1. B2 RhAl: r2SCAN electron-phonon resistivity at 300 K 4.2 μΩ-cm
2. Pt, under +3.6% shear between [110] and [001]: r2SCAN electron-phonon resistivity at 300 K 10.1 μΩ-cm [lab value: unstrained Pt (Fm-3m): resistivity = 10.5 μΩ cm (bulk value)]
3. defect chalcopyrite ZnGa2Se4 [No. 82]: PBEsol average electron effective mass 0.13 mₑ
4. CdZn2S3 [I-4m2]: PBEsol enthalpy of formation -0.74 eV per atom